Calculated properties

transition-state theory on r2SCAN+rVV10 gives tricarbonyl(1,3-cyclohexadiene)ruthenium adsorbed on a full inhibitor layer of butylphosphonic acid (bound by BuPO3H2 + OH* → PC4H10O3* + H2O; 3.4 per nm²), less one molecule per cell, on amorphous SiO<sub>2</sub> with 4.1 OH/nm² (1.45 nm² of surface per supercell) (remark: not checked against measurements; one patch of a glass that a learned potential made; the slab has a lower form; with estimated vibrations) an Arrhenius desorption activation energy of the intact molecule at 250 °C of 0.73 eV, a log10 of the prefactor of molecular desorption in s⁻¹ at 250 °C of 18.1, a lg(k<sub>des</sub>/s⁻¹), molecular desorption, T = 150 °C of 9.4, a lg(k<sub>des</sub>/s⁻¹), molecular desorption, T = 250 °C of 11.1 and a lg(k<sub>des</sub>/s⁻¹), molecular desorption, T = 350 °C of 12.2.

transition-state theory on r2SCAN+rVV10 predicts that bis(cyclopentadienyl)dihydridomolybdenum adsorbed on a full inhibitor layer of (dimethylamino)trimethylsilane (bound by SiMe3(NMe2) → SiC5H14N* + ½ H2; 2.0 per nm²) on W(110) (clean surface) (1.48 nm² of surface per supercell) (remark: not checked against measurements; with estimated vibrations) has an Arrhenius desorption activation energy of the intact molecule at 250 °C of 0.50 eV, a log10 of the prefactor of molecular desorption in s⁻¹ at 250 °C of 17.0, a lg(k<sub>des</sub>/s⁻¹), molecular desorption, T = 150 °C of 11.0, a lg(k<sub>des</sub>/s⁻¹), molecular desorption, T = 250 °C of 12.2 and a lg(k<sub>des</sub>/s⁻¹), molecular desorption, T = 350 °C of 12.9.

transition-state theory on rev-vdW-DF2//r2SCAN+rVV10 gives trichloro(cyclopentadienyl)hafnium adsorbed on Ru(0001) (clean surface) (1.01 nm² of surface per supercell) (remark: this method missed its lab check on desorption; the adsorbed molecule has a nearly broken bond) an Arrhenius desorption activation energy of the intact molecule at 250 °C of 3.03 eV, a lg(k<sub>des</sub>/s⁻¹), molecular desorption, T = 150 °C of -17.3, a lg(k<sub>des</sub>/s⁻¹), molecular desorption, T = 250 °C of -10.4, a lg(k<sub>des</sub>/s⁻¹), molecular desorption, T = 350 °C of -5.7 and a lg(k<sub>des</sub>/s⁻¹), molecular desorption, T = 450 °C of -2.4.

transition-state theory on optB88-vdW//r2SCAN+rVV10 predicts that MoO2Cl2 adsorbed on a full inhibitor layer of butylamine (bound by BuNH2 → C4H11N*; 1.7 per nm²) on a-Si<sub>3</sub>N<sub>4</sub> with an areal density of 4.3 per nm² for NH<sub>2</sub> and 4.3 per nm² for NH (1.16 nm² of surface per supercell) (remark: not checked against measurements; one patch of a glass that a learned potential made; the slab has a lower form; with estimated vibrations) has an Arrhenius desorption activation energy of the intact molecule at 400 °C of 1.77 eV, a lg(k<sub>des</sub>/s⁻¹), molecular desorption, T = 250 °C of -0.1, a lg(k<sub>des</sub>/s⁻¹), molecular desorption, T = 400 °C of 3.7 and a lg(k<sub>des</sub>/s⁻¹), molecular desorption, T = 550 °C of 6.1.